Calculated properties

## CaAuSb (Amm2)
LDA results
density of states within about 0.4 eV of the Fermi energy: 0.330 states/eV per atom

## RhNiMgIn (Pmmm)
WC results
density of states within about 0.4 eV of the Fermi energy: 0.381 states/eV per atom

## TiMo3S5Se3 (P3m1)
r²SCAN+rVV10 results
density of states within about 0.4 eV of the Fermi energy: 0.452 states/eV per atom
G_VRH: 34.79 GPa
polycrystalline Young's modulus (Hill): 84.00 GPa
stiffness matrix element C11: 164.0 GPa
stiffness matrix element C12: 16.96 GPa
stiffness matrix element C13: 19.06 GPa

## epsilon-Ti2N (P42/mnm)
optB88-vdW results
density of states within about 0.4 eV of the Fermi energy: 0.540 states/eV per atom

## TaRu2Pt (C2/m)
r²SCAN+SOC results
density of states within about 0.4 eV of the Fermi energy: 0.695 states/eV per atom

## W2S3O3 (C2/m)
HLE17 results
density of states within about 0.4 eV of the Fermi energy: 0.156 states/eV per atom

## InGeSb (P2_13), lattice parameters set to AuGeSb values
HISS results
density of states within about 0.4 eV of the Fermi energy: 0.462 states/eV per atom

## W8NbMo (P-1)
vdW-DF2 results
density of states within about 0.4 eV of the Fermi energy: 0.506 states/eV per atom

## BaSrMg4Ag6 (P6/mmm), +4.5% biaxial strain in the (10-10) plane, other dimensions held
HISS results
density of states within about 0.4 eV of the Fermi energy: 0.398 states/eV per atom

## Nb3IrNi2 (P4/mmm)
HISS results
density of states within about 0.4 eV of the Fermi energy: 0.625 states/eV per atom

## SrCd2InSn (Fmm2)
r2SCAN results
density of states within about 0.4 eV of the Fermi energy: 0.229 states/eV per atom
highest zone-center phonon frequency of the computed cell: 181.3 cm⁻¹

## Si3C (P3m1)
PBEsol results
density of states within about 0.4 eV of the Fermi energy: 0.226 states/eV per atom

## Rh3PtB4 (C222)
r²SCAN+SOC results
density of states within about 0.4 eV of the Fermi energy: 0.582 states/eV per atom

## NTe2O (P-1)
r²SCAN+D3(BJ) results
density of states within about 0.4 eV of the Fermi energy: 0.214 states/eV per atom

## CrCuAl (P4/nmm)
AM05 results
density of states within about 0.4 eV of the Fermi energy: 0.475 states/eV per atom

## Mg6Ga3Si2Ge (C2), under biaxial strain of -0.8% in the (001) plane
r2SCAN results
density of states within about 0.4 eV of the Fermi energy: 0.178 states/eV per atom
energy difference ΔE with respect to the unstrained lattice: 1.117 meV/atom
average in-plane normal stress (+ tensile, − compressive): -1.209 GPa

## Hf3WO8 (Immm), on the lattice of Ir3WO8
vdW-DF2 results
density of states within about 0.4 eV of the Fermi energy: 0.468 states/eV per atom

## MnMo2Al3 (Cmmm)
HSE06 results
remark: not the ground state
density of states within about 0.4 eV of the Fermi energy: 0.562 states/eV per atom
maximum site-projected spin moment: 3.947 μB

## HfCuGa (P-6m2)
LDA results
density of states within about 0.4 eV of the Fermi energy: 0.412 states/eV per atom

## RhNiCu2 (Pmm2)
AM05 results
density of states within about 0.4 eV of the Fermi energy: 1.143 states/eV per atom
spin polarisation near the Fermi level: -16.96 %
maximum site-projected spin moment: 0.439 μB

## AgCuBi (F-43m)
r2SCAN results
density of states within about 0.4 eV of the Fermi energy: 0.357 states/eV per atom
highest zone-center phonon frequency of the computed cell: 160.2 cm⁻¹

## Lu6P3TeSe2 (C2/m)
r²SCAN+D3(BJ) results
density of states within about 0.4 eV of the Fermi energy: 0.297 states/eV per atom

## TaWPd6 (Cmmm)
LDA results
density of states within about 0.4 eV of the Fermi energy: 0.516 states/eV per atom

## ZrTa2AlC2 (P6_3mc)
HSE06 results
density of states within about 0.4 eV of the Fermi energy: 0.246 states/eV per atom